{"formula": "ZnSiN2", "sg": "R3m", "case": "Bi incorporated on the Zn sublattice, 1 in 7", "xc": "PBE+D3(BJ)", "unit cell dimension a [Å]": 3.074, "unit cell dimension c [Å]": 16.19, "average bond length at the dopant site (4 nearest neighbors) [Å]": 2.258, "relative change in mean atomic volume [%]": 5.011}
{"formula": "GaAlAsSb", "sg": "Pmm2", "xc": "PBE", "unit cell dimension a [Å]": 4.233, "b lattice parameter [Å]": 4.240, "unit cell dimension c [Å]": 5.972}
{"formula": "PtPBr", "sg": "P3m1", "case": "Ge incorporated on the P sublattice, 1 in 9", "xc": "r2SCAN+D3(BJ)", "unit cell dimension a [Å]": 3.521, "unit cell dimension c [Å]": 5.963, "average bond length at the dopant site (3 nearest neighbors) [Å]": 2.524, "relative change in mean atomic volume [%]": -2.245}
{"formula": "Rh", "case": "(0001) thin film, about 11 Å thick", "xc": "PBEsol", "unit cell dimension a [Å]": 2.696, "mean nearest-neighbour distance [Å]": 2.640, "vertical height h between the lowest and highest atoms [Å]": 8.561}
{"formula": "cubic ReO3", "xc": "r2SCAN", "unit cell dimension a [Å]": 3.746, "observed": "a = 3.734 Å (simple cubic)"}
{"formula": "2H-SiC", "case": "B incorporated on the C sublattice, 1 in 18", "xc": "PBEsol", "unit cell dimension a [Å]": 3.090, "unit cell dimension c [Å]": 5.092, "average bond length at the dopant site (4 nearest neighbors) [Å]": 1.941, "relative change in mean atomic volume [%]": 1.238}
{"formula": "β-GaSe", "sg": "P63/mmc", "xc": "PBE+D3(BJ)", "unit cell dimension a [Å]": 3.771, "unit cell dimension c [Å]": 16.04, "observed": "a = 3.755 Å (β (GaS type), β assignment uncertain)"}
{"formula": "LiH", "sg": "Fm-3m", "xc": "PBEsol", "unit cell dimension a [Å]": 3.974, "calculated density [g/cc]": 0.841, "mean nearest-neighbour distance [Å]": 1.987, "average distance from Li to its 6 nearest neighbors [Å]": 1.987, "observed": "a = 4.085 Å (NaCl type, 300 K, 6Li isotope), density = 0.78 g/cm³ (288 to 293 K)"}
{"formula": "MoO3-II", "sg": "P21/m", "case": "Nb incorporated on the Mo sublattice, 1 in 8", "xc": "rev-vdW-DF2", "unit cell dimension a [Å]": 3.863, "b lattice parameter [Å]": 3.732, "unit cell dimension c [Å]": 7.297, "average bond length at the dopant site (4 nearest neighbors) [Å]": 1.924, "relative change in mean atomic volume [%]": 0.299}
{"formula": "SiGe", "sg": "P63mc", "case": "Sb incorporated on the Ge sublattice (site 1 of 2), 1 in 16", "xc": "PBEsol", "unit cell dimension a [Å]": 3.947, "unit cell dimension c [Å]": 12.88, "average bond length at the dopant site (4 nearest neighbors) [Å]": 2.593, "relative change in mean atomic volume [%]": 1.417}
{"formula": "HfTi4N5", "sg": "R-3m", "case": "Ta incorporated on the Hf sublattice, 1 in 4", "xc": "r2SCAN", "unit cell dimension a [Å]": 3.036, "unit cell dimension c [Å]": 37.12, "average bond length at the dopant site (6 nearest neighbors) [Å]": 2.195, "relative change in mean atomic volume [%]": -0.539}
{"formula": "Si3C", "sg": "P3m1", "case": "P incorporated on the C sublattice, 1 in 9", "xc": "PBEsol", "unit cell dimension a [Å]": 3.434, "unit cell dimension c [Å]": 5.894, "average bond length at the dopant site (4 nearest neighbors) [Å]": 2.332, "relative change in mean atomic volume [%]": 3.807}